Relaxed structures from a DFT study of N on Te's site at the Te core of the 30° Shockley partial in CdTe (F-43m)

They can include metastable forms and reference structures, such as a clean host or a free molecule. Learned potentials proposed many of the starting structures, and made any amorphous part.

The defect in the dipole's cell (Cd288NTe287, charge +1), relaxed in r2SCAN:
576
Lattice="24.8616 -22.7179 1.0841 23.4425 22.7179 -1.3517 0 0 18.5481" pbc="T T T"
Cd 33.178 11.87 -0.667
Te 30.52 10.881 -0.55
Cd 17.094 11.77 -0.553
Te 19.807 7.048 -0.491
Te 27.884 7.08 -0.455
Cd 30.541 8.055 -0.529
Te 22.479 10.84 -0.487
Cd 25.156 11.797 -0.488
Te 17.129 14.63 -0.549
Te 25.181 14.637 -0.461
Cd 19.823 15.561 -0.469
Cd 27.859 15.607 -0.507
Cd 27.95 4.249 -0.361
Cd 22.484 7.995 -0.45
Te 19.895 18.413 -0.384
Te 27.918 18.441 -0.414
Cd 22.594 19.374 -0.362
Cd 25.502 0.46 -0.153
Te 30.852 -0.515 -0.142
Cd 33.467 0.507 -0.146
Cd 31.09 -3.355 0.099
Te 36.622 -4.206 0.199
Te 17.763 -8.041 0.339
Cd 36.599 -7.091 0.32
Cd 14.974 -3.249 0.276
Cd 12.365 -6.994 0.56
Te 12.304 -4.174 0.611
Cd 39.335 -3.382 0.608
Te 9.725 -8.03 0.732
Cd 7.152 -3.287 0.835
Te 7.404 -0.456 0.904
Te 39.603 -0.504 0.919
Te 47.633 -0.5 0.881
Cd 44.98 0.465 0.931
Cd 4.737 0.476 1.04
Te 4.926 3.311 1.32
Cd 7.656 4.194 1.311
Cd 39.958 4.374 1.327
Te 7.677 7.057 1.437
Te 39.931 7.177 1.409
Cd 37.233 0.751 1.564
Te 37.256 3.507 1.639
Cd 10.366 7.995 1.567
Cd 34.535 8.125 1.628
Te 34.529 10.938 1.642
Cd 13.07 11.798 1.64
Te 13.139 3.219 1.657
Te 15.773 7.063 1.737
Cd 15.793 4.209 1.794
Te 31.897 7.109 1.787
Cd 18.456 7.994 1.82
Te 18.452 10.847 1.773
Te 26.502 10.856 1.83
Cd 21.136 11.785 1.828
Cd 29.171 11.821 1.773
Te 21.168 14.633 1.849
Te 29.177 14.651 1.81
Te 21.251 3.292 1.932
Cd 31.928 4.287 1.869
Te 23.853 7.068 1.874
Cd 26.522 8.02 1.861
Cd 23.854 15.588 1.861
Te 23.927 18.431 1.948
Cd 26.613 19.41 1.912
Cd 13.607 0.369 2.014
Te 29.3 3.284 1.966
Cd 23.921 4.229 1.966
Te 18.769 -0.484 2.109
Cd 21.429 0.457 2.119
Te 26.845 -0.499 2.183
Te 34.86 -0.505 2.185
Cd 29.499 0.457 2.167
Cd 24.426 -18.454 2.448
Te 24.364 -4.261 2.371
Te 32.489 -4.27 2.433
Cd 18.974 -3.302 2.406
Cd 27.038 -3.334 2.363
Te 21.736 -19.422 2.518
Te 24.483 -15.616 2.532
Cd 27.171 -14.669 2.507
Te 27.182 -11.825 2.523
Cd 29.871 -10.9 2.543
Te 21.776 -8.031 2.535
Te 29.851 -8.049 2.49
Cd 24.451 -7.097 2.478
Cd 32.537 -7.133 2.547
Cd 35.18 -3.373 2.48
Cd 19.178 -14.618 2.625
Te 35.247 -11.86 2.626
Cd 21.823 -10.862 2.566
Cd 16.399 -7.092 2.648
Te 16.329 -4.273 2.559
Te 19.143 -11.798 2.668
Te 37.948 -8.046 2.653
Cd 13.758 -10.826 2.826
Te 13.721 -8.007 2.851
Cd 40.647 -7.151 2.851
Te 40.707 -4.284 2.926
Cd 43.425 -3.365 3.019
Cd 11.095 -3.281 3.033
Cd 8.402 -7.087 3.064
Te 8.427 -4.266 3.158
Te 43.613 -0.515 3.233
Cd 40.998 0.514 3.244
Te 11.171 -0.465 3.255
Cd 8.55 0.538 3.297
Te 3.4 -0.469 3.392
Cd 0.727 0.465 3.455
Te 41.196 3.319 3.629
Te 8.966 3.338 3.687
Cd 38.586 8.128 3.734
Cd 11.711 4.218 3.885
Te 11.706 7.071 3.909
Te 35.903 7.207 3.936
Cd 35.856 4.411 3.97
Cd 14.402 7.983 4.045
Te 14.412 10.85 3.974
Cd 33.172 11.853 3.972
Te 17.221 3.301 4.14
Cd 30.534 8.045 4.108
Te 30.513 10.872 4.088
Cd 17.099 11.776 4.088
Te 17.133 14.636 4.089
Cd 27.858 15.61 4.136
Te 33.283 3.314 4.193
Cd 19.892 4.242 4.241
Te 19.822 7.081 4.153
Te 27.877 7.072 4.181
Cd 22.502 8.012 4.19
Te 22.484 10.853 4.151
Cd 25.161 11.804 4.151
Te 25.181 14.643 4.179
Cd 19.828 15.564 4.168
Te 27.915 18.447 4.228
Te 25.282 3.283 4.298
Cd 27.939 4.24 4.276
Te 19.898 18.416 4.252
Cd 22.596 19.377 4.271
Te 14.929 -0.507 4.459
Te 22.789 -0.484 4.468
Te 30.859 -0.516 4.499
Cd 17.549 0.492 4.475
Cd 25.457 0.451 4.477
Cd 33.473 0.508 4.494
Cd 28.454 -18.464 4.729
Te 20.324 -4.252 4.734
Te 28.412 -4.273 4.693
Cd 31.092 -3.356 4.737
Cd 22.991 -3.314 4.676
Te 25.755 -19.414 4.755
Cd 20.444 -18.438 4.844
Te 28.511 -15.619 4.819
Cd 31.214 -14.705 4.843
Cd 25.837 -10.883 4.841
Te 25.804 -8.042 4.798
Cd 20.412 -7.083 4.846
Cd 28.485 -7.119 4.802
Te 36.622 -4.207 4.836
Te 20.476 -15.608 4.935
Cd 23.16 -14.656 4.854
Te 23.155 -11.82 4.881
Te 31.224 -11.846 4.86
Cd 33.915 -10.918 4.948
Te 33.916 -8.049 4.876
Cd 15.02 -3.298 4.892
Cd 17.792 -10.848 4.989
Te 17.741 -8.024 4.973
Cd 36.598 -7.093 4.956
Te 15.109 -11.774 5.134
Cd 12.413 -7.127 5.221
Cd 39.335 -3.383 5.244
Te 12.403 -4.312 5.306
Te 9.731 -8.046 5.37
Cd 7.151 -3.298 5.495
Te 47.641 -0.496 5.488
Te 39.604 -0.504 5.556
Cd 44.985 0.466 5.553
Te 7.384 -0.462 5.696
Cd 12.509 0.385 5.663
Cd 4.71 0.478 5.758
Te 4.914 3.316 5.974
Cd 7.623 4.249 6.008
Cd 39.957 4.38 5.962
Te 39.926 7.184 6.04
Te 7.675 7.096 6.104
Cd 37.236 0.753 6.204
Te 13.029 3.193 6.198
Te 37.256 3.509 6.276
Cd 10.388 7.97 6.255
Cd 34.532 8.113 6.265
Te 34.529 10.924 6.279
Cd 13.067 11.803 6.282
Cd 15.736 4.115 6.408
Te 15.738 6.996 6.371
Te 31.893 7.1 6.423
Te 18.437 10.821 6.412
Cd 29.17 11.82 6.412
Te 29.181 14.652 6.447
Cd 31.924 4.279 6.505
Te 23.854 7.068 6.515
Cd 18.415 7.961 6.46
Cd 26.524 8.019 6.499
Te 26.501 10.854 6.468
Cd 21.12 11.767 6.468
Te 21.157 14.618 6.487
Cd 23.84 15.576 6.501
Te 21.25 3.291 6.58
Te 29.295 3.279 6.601
Cd 23.922 4.23 6.609
Te 23.908 18.42 6.586
Cd 26.593 19.391 6.557
Te 18.802 -0.493 6.834
Te 26.829 -0.503 6.807
Te 34.865 -0.505 6.824
Cd 21.464 0.461 6.8
Cd 29.485 0.451 6.798
Te 24.358 -4.263 6.997
Cd 27.033 -3.337 6.998
Cd 24.428 -18.454 7.076
Cd 27.174 -14.671 7.136
Te 29.853 -8.051 7.125
Cd 24.445 -7.1 7.111
Te 32.491 -4.271 7.071
Cd 35.182 -3.374 7.118
Cd 18.974 -3.327 7.058
Te 21.739 -19.422 7.151
Te 24.485 -15.617 7.164
Te 27.183 -11.827 7.158
Cd 21.819 -10.86 7.201
Cd 29.872 -10.903 7.172
Te 21.767 -8.028 7.165
Cd 32.538 -7.133 7.183
Te 16.318 -4.257 7.244
Cd 19.176 -14.617 7.26
Te 35.253 -11.876 7.279
Te 19.139 -11.796 7.298
Te 37.948 -8.043 7.292
Cd 16.401 -7.077 7.301
Cd 13.768 -10.866 7.479
Te 13.743 -8.05 7.539
Cd 40.648 -7.149 7.488
Te 40.708 -4.282 7.562
Cd 8.412 -7.099 7.704
Cd 43.426 -3.36 7.655
Cd 11.13 -3.339 7.655
Te 8.448 -4.272 7.799
Te 43.624 -0.511 7.864
Cd 41.006 0.515 7.878
Te 11.428 -0.561 8.041
Te 3.32 -0.485 8.043
Cd 0.662 0.474 8.093
Cd 8.733 0.483 8.05
Te 8.979 3.3 8.337
Te 41.197 3.321 8.262
Cd 38.586 8.112 8.377
Cd 11.743 4.062 8.571
Cd 35.853 4.407 8.608
Te 11.725 6.959 8.569
Te 35.9 7.203 8.575
Te 14.406 10.829 8.609
Cd 33.167 11.83 8.61
Cd 14.391 7.96 8.679
Cd 30.532 8.036 8.746
Te 30.506 10.861 8.725
Cd 17.091 11.767 8.724
Te 17.127 14.628 8.726
Te 17.143 3.267 8.784
Te 33.28 3.311 8.83
Te 19.797 7.044 8.785
Te 27.874 7.068 8.82
Cd 22.477 7.989 8.826
Te 22.472 10.834 8.788
Cd 25.15 11.789 8.788
Te 25.172 14.63 8.815
Cd 19.821 15.56 8.805
Cd 27.85 15.595 8.775
Te 25.284 3.281 8.937
Cd 19.836 4.196 8.874
Cd 27.941 4.237 8.914
Te 19.891 18.412 8.889
Te 27.906 18.431 8.863
Cd 22.588 19.375 8.912
Te 22.818 -0.493 9.125
Te 30.853 -0.519 9.131
Cd 17.321 0.445 9.071
Cd 25.481 0.451 9.122
Cd 33.467 0.504 9.128
Te 14.634 -0.589 9.179
Te 28.41 -4.278 9.326
Cd 23.003 -3.325 9.313
Te 25.736 -19.41 9.395
Cd 28.432 -18.454 9.375
Te 25.801 -8.044 9.431
Cd 28.485 -7.125 9.438
Te 20.338 -4.261 9.379
Cd 31.089 -3.358 9.373
Cd 20.446 -18.438 9.479
Te 28.5 -15.611 9.458
Cd 23.163 -14.658 9.488
Cd 31.192 -14.673 9.499
Te 23.154 -11.822 9.514
Te 31.219 -11.823 9.503
Cd 25.838 -10.885 9.476
Te 33.916 -8.044 9.514
Cd 20.419 -7.092 9.49
Te 36.623 -4.207 9.474
Te 20.477 -15.608 9.568
Cd 17.794 -10.858 9.625
Cd 33.915 -10.91 9.585
Te 17.75 -8.036 9.611
Cd 36.6 -7.092 9.597
Cd 14.961 -3.355 9.606
Te 15.115 -11.792 9.79
Cd 12.393 -7.155 9.887
Cd 39.336 -3.382 9.882
Te 9.714 -8.073 10.014
Te 12.342 -4.349 10
Cd 7.148 -3.33 10.147
Te 47.629 -0.499 10.144
Te 39.605 -0.503 10.189
Cd 44.976 0.465 10.199
Te 7.306 -0.49 10.293
Cd 4.655 0.488 10.369
Te 4.903 3.319 10.607
Cd 39.958 4.373 10.599
Cd 7.614 4.247 10.654
Te 7.671 7.094 10.732
Te 39.929 7.176 10.682
Cd 37.234 0.749 10.836
Te 37.255 3.505 10.913
Cd 10.388 7.959 10.867
Cd 34.532 8.112 10.905
Te 34.526 10.922 10.922
Cd 13.068 11.79 10.92
Te 13.11 3.173 10.953
Te 15.759 7.041 11.016
Te 18.443 10.834 11.049
Cd 15.761 4.182 11.1
Cd 31.926 4.279 11.143
Te 23.842 7.058 11.15
Te 31.893 7.1 11.062
Cd 18.44 7.98 11.099
Cd 26.513 8.009 11.136
Te 26.493 10.845 11.105
Cd 21.127 11.775 11.104
Cd 29.163 11.807 11.05
Te 21.159 14.624 11.123
Te 29.17 14.636 11.086
Cd 23.844 15.58 11.138
Te 21.23 3.284 11.209
Te 29.297 3.279 11.239
Cd 23.906 4.219 11.241
Te 23.911 18.423 11.222
Cd 26.597 19.401 11.193
Te 18.728 -0.492 11.411
Te 26.841 -0.505 11.45
Cd 21.403 0.45 11.401
Cd 29.495 0.452 11.438
Te 34.861 -0.506 11.458
Te 24.364 -4.265 11.64
Cd 27.038 -3.339 11.634
Cd 13.493 0.351 11.554
Cd 24.424 -18.453 11.724
Cd 24.449 -7.101 11.748
Te 32.489 -4.272 11.707
Cd 18.976 -3.314 11.689
Te 21.735 -19.422 11.79
Te 24.482 -15.615 11.804
Cd 27.172 -14.67 11.784
Te 27.181 -11.826 11.797
Cd 21.821 -10.865 11.837
Cd 29.871 -10.905 11.826
Te 29.85 -8.052 11.766
Te 21.774 -8.034 11.804
Cd 32.536 -7.135 11.822
Cd 35.18 -3.375 11.755
Cd 19.176 -14.62 11.896
Te 35.252 -11.887 11.908
Te 19.14 -11.8 11.936
Te 37.947 -8.054 11.93
Cd 16.403 -7.115 11.944
Te 16.341 -4.296 11.888
Cd 13.765 -10.87 12.127
Cd 40.645 -7.155 12.127
Te 13.74 -8.057 12.198
Te 40.704 -4.287 12.2
Cd 8.399 -7.113 12.348
Cd 43.421 -3.366 12.294
Cd 11.096 -3.302 12.357
Te 8.426 -4.297 12.451
Te 43.613 -0.516 12.504
Cd 40.997 0.512 12.517
Cd 8.586 0.486 12.632
Te 3.344 -0.478 12.701
Cd 0.684 0.469 12.739
Te 11.161 -0.542 12.864
Te 41.194 3.317 12.902
Te 8.956 3.305 12.966
Cd 38.589 8.112 13.017
Cd 11.709 4.121 13.229
Cd 35.857 4.406 13.246
Te 11.711 6.998 13.205
Te 35.902 7.202 13.214
Cd 33.173 11.855 13.25
Cd 14.39 7.957 13.332
Te 14.406 10.827 13.251
Te 17.198 3.277 13.433
Te 19.812 7.068 13.429
Cd 30.533 8.045 13.383
Te 22.476 10.844 13.426
Te 30.514 10.871 13.363
Cd 17.091 11.763 13.365
Cd 25.154 11.795 13.427
Te 17.127 14.624 13.364
Cd 19.82 15.557 13.444
Cd 27.85 15.599 13.412
Te 33.282 3.312 13.468
Cd 19.867 4.227 13.523
Cd 27.939 4.239 13.549
Te 27.876 7.071 13.455
Cd 22.492 8.002 13.467
Te 25.173 14.633 13.453
Te 19.89 18.409 13.526
Te 27.903 18.431 13.497
Cd 22.589 19.372 13.548
Te 25.282 3.283 13.568
Te 22.792 -0.486 13.734
Cd 25.459 0.451 13.744
Te 30.859 -0.516 13.77
Cd 17.51 0.462 13.802
Cd 33.473 0.506 13.767
Cd 23 -3.315 13.948
Te 14.882 -0.5 13.932
Te 25.744 -19.412 14.035
Cd 28.444 -18.459 14.026
Te 20.337 -4.258 14.009
Te 28.411 -4.273 13.965
Cd 31.091 -3.356 14.009
Cd 20.441 -18.439 14.117
Te 28.506 -15.615 14.099
Cd 23.159 -14.657 14.127
Te 31.222 -11.851 14.145
Cd 25.836 -10.884 14.114
Te 33.914 -8.054 14.148
Te 25.803 -8.043 14.07
Cd 20.421 -7.088 14.122
Cd 28.484 -7.118 14.075
Te 36.621 -4.21 14.11
Te 20.475 -15.61 14.206
Cd 31.213 -14.711 14.158
Te 23.154 -11.821 14.153
Cd 33.914 -10.924 14.218
Cd 36.596 -7.096 14.23
Cd 14.988 -3.307 14.198
Cd 17.798 -10.864 14.267
Te 17.757 -8.043 14.259
Te 15.118 -11.793 14.435
Cd 12.408 -7.086 14.534
Cd 39.334 -3.385 14.519
Te 9.736 -8.048 14.654
Te 12.378 -4.285 14.668
Cd 7.134 -3.29 14.779
Te 39.605 -0.506 14.831
Te 47.621 -0.501 14.776
Cd 44.97 0.465 14.833
Te 7.329 -0.473 14.986
Cd 4.688 0.482 15.05
Cd 39.959 4.371 15.239
Te 4.923 3.317 15.255
Cd 7.67 4.169 15.341
Te 39.932 7.174 15.321
Te 7.681 7.039 15.393
Cd 37.237 0.749 15.479
Te 13.027 3.073 15.544
Cd 10.378 7.961 15.516
Cd 34.534 8.119 15.541
Cd 12.585 0.159 15.577
Te 37.256 3.505 15.552
Te 15.732 6.959 15.649
Te 34.53 10.93 15.558
Cd 13.063 11.797 15.554
Cd 15.71 4.066 15.723
Te 31.895 7.105 15.698
Cd 18.402 7.944 15.737
Te 18.432 10.807 15.687
Te 26.509 10.861 15.742
Cd 21.113 11.76 15.743
Cd 29.178 11.834 15.685
Te 29.196 14.664 15.718
Te 21.26 3.294 15.849
Cd 31.926 4.284 15.779
Te 23.86 7.073 15.788
Cd 26.529 8.026 15.774
Te 21.153 14.612 15.761
Cd 23.836 15.571 15.775
Cd 26.593 19.381 15.826
Te 29.298 3.282 15.874
Cd 23.928 4.236 15.882
Te 23.905 18.414 15.86
Te 18.84 -0.49 16.124
Te 26.835 -0.499 16.075
Te 34.863 -0.506 16.098
Cd 21.487 0.466 16.074
Cd 29.49 0.455 16.069
Te 24.364 -4.261 16.272
Te 32.489 -4.269 16.343
Cd 18.984 -3.32 16.328
Cd 27.037 -3.332 16.272
Te 21.732 -19.422 16.427
Cd 24.42 -18.452 16.356
Te 24.479 -15.615 16.44
Cd 27.168 -14.669 16.417
Te 27.179 -11.825 16.434
Te 21.775 -8.03 16.441
Te 29.85 -8.048 16.4
Cd 24.45 -7.098 16.385
Cd 35.181 -3.375 16.391
Cd 19.18 -14.624 16.536
Te 35.249 -11.885 16.548
Cd 21.824 -10.861 16.476
Cd 29.868 -10.9 16.45
Cd 32.535 -7.132 16.452
Te 16.343 -4.274 16.515
Te 19.146 -11.804 16.576
Te 37.946 -8.048 16.565
Cd 16.41 -7.084 16.58
N 10.981 -0.764 16.703
Cd 13.765 -10.85 16.765
Te 13.747 -8.036 16.833
Cd 40.645 -7.152 16.762
Te 40.706 -4.285 16.837
Cd 43.425 -3.364 16.931
Cd 11.073 -2.924 16.899
Cd 8.419 -7.045 16.971
Te 8.481 -4.23 17.064
Te 43.62 -0.514 17.147
Cd 9.114 0.234 17.183
Cd 41.004 0.511 17.157
Te 3.302 -0.495 17.325
Cd 0.654 0.475 17.376
Te 41.197 3.317 17.541
Te 9.049 3.135 17.612
Cd 38.588 8.113 17.652
Cd 11.735 4.108 17.835
Te 11.725 6.987 17.838
Te 35.901 7.205 17.849
Cd 35.854 4.409 17.883
Cd 14.399 7.965 17.944
Te 14.408 10.833 17.88
Te 17.177 3.244 18.062
Te 33.28 3.314 18.104
Cd 19.848 4.198 18.146
Te 14.625 -0.541 18.159
Te 25.296 3.289 18.209
Cd 17.268 0.391 18.344
Te 22.845 -0.489 18.395
Cd 28.436 -18.458 18.647
Te 28.409 -4.272 18.602
Cd 23.009 -3.321 18.588
Te 25.737 -19.409 18.669
Te 28.499 -15.613 18.733
Te 25.802 -8.04 18.708
Cd 28.484 -7.119 18.712
Te 20.347 -4.259 18.653
Cd 20.445 -18.439 18.756
Te 20.478 -15.609 18.848
Cd 23.162 -14.656 18.767
Cd 31.196 -14.685 18.766
Te 23.155 -11.82 18.792
Te 31.218 -11.833 18.774
Cd 25.838 -10.882 18.753
Cd 33.908 -10.904 18.846
Te 33.914 -8.039 18.783
Cd 20.428 -7.087 18.764
Cd 17.801 -10.861 18.901
Te 15.121 -11.791 19.064
